Task: estimate the r²SCAN result for monoclinic C$_{9}$H (C2/m).
Answer: density 2.23 g/cm³, energy above competing phases 87 meV/atom, cohesive energy 7.03 eV/atom and states at Fermi level 0.01 per eV per atom

Task: estimate the r2SCAN+rVV10 result for cubic Rh$_{2}$Ba (Fd$\bar{3}$m).
Answer: density 9.55 g/cm³, energy above competing phases -4 meV/atom, cohesive energy 4.78 eV/atom and states at Fermi level 0.80 per eV per atom

Task: estimate the GGA-PBE result for Zr2SiAs3 (P-4m2).
Answer: density 6.45 g/cm³, energy above competing phases 1 meV/atom, cohesive energy 5.12 eV/atom and states at Fermi level 0.29 per eV per atom

Q: What does LDA give for hexagonal ZnC$_{2}$ (P$\bar{6}$m2)?
A: The density is 4.63 g/cm³ and the states at Fermi level is 0.08 per eV per atom.

Q: What does r2SCAN+rVV10 give for Rb2TlAgBr6 (P21/c)?
A: The density is 4.96 g/cm³, the energy above competing phases is -14 meV/atom and the cohesive energy is 2.77 eV/atom.

Task: estimate the optB86b-vdW result for monoclinic CaSrN (C2/m).
Answer: density 3.02 g/cm³, energy above competing phases 4 meV/atom and states at Fermi level 0.32 per eV per atom

Q: What does GGA-PBE give for CaIn2Sn2 (Cmmm)?
A: The density is 6.19 g/cm³, the energy above competing phases is 14 meV/atom, the cohesive energy is 2.86 eV/atom and the states at Fermi level is 0.56 per eV per atom.

Task: estimate the r2SCAN+D4 result for Hg7Br4 (P2/m).
Answer: density 8.10 g/cm³

Task: estimate the r²SCAN result for CrBeP4 (P2/m).
Answer: density 3.60 g/cm³, energy above competing phases 247 meV/atom, cohesive energy 3.64 eV/atom and states at Fermi level 0.31 per eV per atom

Task: estimate the r²SCAN result for trigonal Ru$_{2}$ReNb$_{3}$ (P$\bar{3}$m1).
Answer: density 11.60 g/cm³, cohesive energy 6.84 eV/atom and states at Fermi level 1.06 per eV per atom

Task: estimate the r²SCAN result for cubic SnAgMgLi (F$\bar{4}$3m).
Answer: density 5.73 g/cm³, energy above competing phases 48 meV/atom, cohesive energy 2.60 eV/atom and states at Fermi level 0.16 per eV per atom

Task: estimate the r²SCAN result for hexagonal Hg$_{3}$Tb (P6$_{3}$/mmc).
Answer: density 13.52 g/cm³, energy above competing phases -45 meV/atom and states at Fermi level 0.50 per eV per atom

Q: What does GGA-PBEsol give for tetragonal TiScSi (P4/nmm)?
A: The density is 3.80 g/cm³ and the states at Fermi level is 0.83 per eV per atom.

Q: What does r2SCAN+rVV10 give for monoclinic ZrCu$_{2}$K$_{2}$S$_{4}$ (C2/m)?
A: The density is 3.85 g/cm³, the energy above competing phases is -18 meV/atom and the cohesive energy is 4.46 eV/atom.

Q: What does r2SCAN+rVV10 give for tetragonal SnHgAg$_{2}$Te$_{4}$ (I$\bar{4}$)?
A: The density is 6.51 g/cm³, the energy above competing phases is 16 meV/atom and the cohesive energy is 2.71 eV/atom.

Task: estimate the HSE result for hexagonal Tl$_{2}$CdPd$_{3}$ (P6/mmm).
Answer: density 10.84 g/cm³

When YLiO2 (phase not stated) is measured, the density is 4.12 g/cm³.
Task: estimate the r²SCAN result for tetragonal YLiO$_{2}$ (I4$_{1}$/amd).
Answer: density 4.16 g/cm³, energy above competing phases 30 meV/atom and cohesive energy 5.98 eV/atom

Task: estimate the r²SCAN result for cubic Pd$_{4}$MnLu$_{3}$ (Im$\bar{3}$m).
Answer: density 11.15 g/cm³, cohesive energy 4.88 eV/atom and states at Fermi level 0.426 per eV per atom

Task: estimate the r2SCAN+rVV10 result for monoclinic Li$_{2}$Si$_{5}$O$_{11}$ (P2$_{1}$/c).
Answer: density 2.27 g/cm³ and cohesive energy 6.19 eV/atom

Q: What does r²SCAN give for rhombohedral Rb$_{2}$Ge$_{2}$O$_{5}$ (R32)?
A: The density is 3.75 g/cm³, the energy above competing phases is 10 meV/atom and the cohesive energy is 4.50 eV/atom.

Task: estimate the r2SCAN+D4 result for orthorhombic ScOAt (Pmmn).
Answer: density 6.17 g/cm³ and energy above competing phases 37 meV/atom

Q: What does r²SCAN give for monoclinic Ge$_{2}$Se$_{3}$Cl$_{2}$ (Cm)?
A: The density is 3.61 g/cm³, the energy above competing phases is 19 meV/atom and the cohesive energy is 3.14 eV/atom.

Task: estimate the r²SCAN result for CsPt6P2 (I4/mmm).
Answer: density 12.96 g/cm³, energy above competing phases 7 meV/atom, cohesive energy 5.07 eV/atom and states at Fermi level 0.24 per eV per atom

When PbBr2 (Pnma) is measured, the density is 6.667 g/cm³ and the cohesive energy is 166.3 kcal/mol.
Q: What does r²SCAN give for cubic PbBr$_{2}$ (Fm$\bar{3}$m)?
A: The density is 6.09 g/cm³, the energy above competing phases is 40 meV/atom and the cohesive energy is 2.86 eV/atom.

Task: estimate the r2SCAN+rVV10 result for orthorhombic HgLi$_{2}$OBr$_{2}$ (Cmc2$_{1}$).
Answer: density 5.17 g/cm³, energy above competing phases -10 meV/atom and cohesive energy 2.98 eV/atom

Q: What does GGA-PBEsol give for monoclinic RbAsH$_{2}$ (Pc)?
A: The density is 3.38 g/cm³.

When AlCuS2 (I-42d) is measured, the density is 3.47 g/cm³ (chalcopyrite).
Task: estimate the r²SCAN result for chalcopyrite AlCuS$_{2}$ (I$\bar{4}$2d).
Answer: density 3.50 g/cm³, energy above competing phases -80 meV/atom and cohesive energy 4.32 eV/atom

Q: What does r²SCAN give for rhombohedral Li$_{3}$SbO$_{3}$ (R3m)?
A: The density is 3.93 g/cm³, the energy above competing phases is 182 meV/atom and the cohesive energy is 4.00 eV/atom.

Q: What does r2SCAN+rVV10 give for Hg2Zn3(CN)4Cl2 (C222)?
A: The density is 2.96 g/cm³, the energy above competing phases is 345 meV/atom and the cohesive energy is 3.97 eV/atom.

Q: What does r²SCAN give for hexagonal Ga$_{3}$In$_{6}$Ni$_{2}$K (P6/mmm)?
A: The density is 6.89 g/cm³, the cohesive energy is 3.00 eV/atom and the states at Fermi level is 0.249 per eV per atom.

Q: What does optB86b-vdW give for tetragonal Cd$_{5}$Te$_{4}$I$_{2}$ (P$\bar{4}$m2)?
A: The density is 5.44 g/cm³ and the energy above competing phases is 9 meV/atom.

Task: estimate the r²SCAN result for tetragonal Al$_{4}$AgPd (P4/mmm).
Answer: density 5.01 g/cm³, energy above competing phases 19 meV/atom, cohesive energy 3.89 eV/atom and states at Fermi level 0.34 per eV per atom